crystal	case	functional	shortest O–Mo bond length between adsorbate and surface [Å]
O adatom on Mo(110) already carrying 1.8 CH2CHCH2 species/nm²	A = 1.12 nm²	rev-vdW-DF2	2.03